Calculated properties

| Crystal | System | Theory | Remark | Electronic reaction energy [eV] | Reaction free energy with each gas at 1 bar (200 °C) [eV] | Reaction free energy with each gas at 1 bar (300 °C) [eV] | Reaction free energy with each gas at 1 bar (400 °C) [eV] |
|---|---|---|---|---|---|---|---|
| overall reaction RuF5(g) + (5/6) (CH3)2NNH2(g) = Ru(s) + (5/3) HCN(g) + 5 HF(g) | - | r2SCAN+rVV10//rev-vdW-DF2 | this method missed its lab check, putting depositions too far uphill | -1.20 | -4.70 | -5.36 | -6.03 |
| the reaction 4/3 AlH3(N(CH3)3)(g) + 2 MoOCl3(g) → Mo(s) + MoO2Cl2(g) + 4/3 AlCl3(g) + 4/3 N(CH3)3(g) + 2 H2(g) | - | rev-vdW-DF2 | this method missed its lab check, putting depositions too far uphill | -3.64 | -4.77 | -4.99 | -5.20 |
| reaction 1/2 [IrCl3]2(g) → Ir(s) + 3/2 Cl2(g) | - | optB88-vdW//rev-vdW-DF2 | this method missed its lab check, putting depositions too far uphill | 0.82 | 0.20 | 0.08 | -0.04 |
| reaction Ru(acac)3(g) + SiH3N(CH3)2(g) → RuSi(s) + 6/5 CH2CCCCH2(g) + CH3NCH2(g) + 3 CH3CHO(g) + 3 CO(g) + 41/10 H2(g) | acac: acetylacetonate | optB88-vdW//rev-vdW-DF2 | this method missed its lab check, putting depositions too far uphill | 10.09 | 1.24 | -0.33 | -1.90 |
| reaction Ru(chd)(CO)3(g) + 6 Al(C2H5)3(g) → RuAl6(s) + C6H6(g) + 9 C2H4(g) + 9 C2H6(g) + 3 CO(g) + H2(g) | chd: 1,3-cyclohexadiene | rev-vdW-DF2 | this method missed its lab check, putting depositions too far uphill | 1.56 | -8.79 | -10.76 | -12.69 |
| reaction NbI5(g) + 13/2 Si2H6(g) → NbSi2(s) + 5/4 SiI4(g) + 39/4 SiH4(g) | - | r2SCAN+rVV10//rev-vdW-DF2 | this method missed its lab check, putting depositions too far uphill | -2.77 | -4.33 | -4.61 | -4.88 |
| the reaction Rh(acac)(CO)2(g) + 3/2 N2H4(g) → Rh(s) + 3 HCN(g) + 4 CO(g) + 5 H2(g) | acac: acetylacetonate | optB88-vdW//rev-vdW-DF2 | this method missed its lab check, putting depositions too far uphill | 7.64 | -0.24 | -1.56 | -2.90 |
| reaction Ti(N(CH3)2)2Cl2(g) + Al(CH3)3(g) + 3/2 H2(g) → TiAl(s) + 2 CH3NCH2(g) + 3 CH4(g) + 2 HCl(g) | - | r2SCAN+rVV10//rev-vdW-DF2 | this method missed its lab check, putting depositions too far uphill | 3.58 | 1.51 | 1.10 | 0.69 |
| reaction 3 Ir(EtCp)(cod)(g) + 5 SiH4(g) → Ir3Si5(s) + 3 cyclo[C(CHCH3)CHCHCHCH](g) + 6 C2H4(g) + 3 C2H2(g) + 5/2 H2(g) + 6 CH4(g) | cod: 1,5-cyclooctadiene | r2SCAN+rVV10//rev-vdW-DF2 | this method missed its lab check, putting depositions too far uphill | 0.47 | -9.72 | -11.80 | -13.88 |
| reaction of gaseous Co(CO)4 with 4 SiH3Cl(g) to give solid CoSi2, 2 SiCl2(g), 4 CO(g) and 6 H2(g) | - | optB88-vdW//rev-vdW-DF2 | this method missed its lab check, putting depositions too far uphill | 3.48 | -1.02 | -1.85 | -2.69 |
| net deposition reaction IrF6 (g) + 4 Al(CH3)3 (g) -> IrAl (s) + 3 Al(CH3)F2 (g) + 9 CH3 (g) | - | rev-vdW-DF2 | this method missed its lab check, putting depositions too far uphill | 0.09 | -5.32 | -6.29 | -7.24 |
| reaction 2 Rh(s) + SiH4(g) → Rh2Si(s) + 2 H2(g) | - | r2SCAN+rVV10//rev-vdW-DF2 | not checked against measurements | -2.44 | -2.97 | -3.07 | -3.17 |
| reaction Rh(CH2CHCH2)3(g) + Al(CH3)3(g) + 7/3 H2(g) → RhAl(s) + 29/9 CH3CHCH2(g) + 7/3 CH4(g) | - | rev-vdW-DF2 | this method missed its lab check, putting depositions too far uphill | -5.46 | -6.06 | -6.25 | -6.44 |
| reaction MoOCl4(g) + 5 SiH4(g) → MoSi2(s) + 2 SiCl2(g) + SiO(g) + 10 H2(g) | - | rev-vdW-DF2 | this method missed its lab check, putting depositions too far uphill | -0.11 | -4.50 | -5.32 | -6.17 |
| reaction Ti(N(CH3)2)2Cl2(g) + Si2Cl6(g) + 3 H2(g) → TiSi2(s) + 2 CH3NCH2(g) + 8 HCl(g) | - | rev-vdW-DF2 | this method missed its lab check, putting depositions too far uphill | 8.84 | 5.06 | 4.35 | 3.65 |
| the reaction Ni(acac)2(g) + 4 SiH2I2(g) → NiSi2(s) + 2 CH3C(O)CHCCH2(g) + 2 SiI2(g) + H2(g) + 2 H2O(g) + 4 HI(g) | acac: acetylacetonate | optB88-vdW//rev-vdW-DF2 | this method missed its lab check, putting depositions too far uphill | 7.61 | 2.85 | 1.95 | 1.04 |
| reaction NiCp2(g) + SiH3CH3(g) → NiSi(s) + 2 CpH(g) + 1/2 C2H4(g) + H2(g) | - | rev-vdW-DF2 | this method missed its lab check, putting depositions too far uphill | -1.19 | -2.06 | -2.24 | -2.41 |
| reaction CoH(PF3)4(g) + 1/2 Si2H6(g) → CoSi(s) + 4 PF3(g) + 2 H2(g) | - | optB88-vdW//rev-vdW-DF2 | this method missed its lab check, putting depositions too far uphill | 0.82 | -2.57 | -3.21 | -3.83 |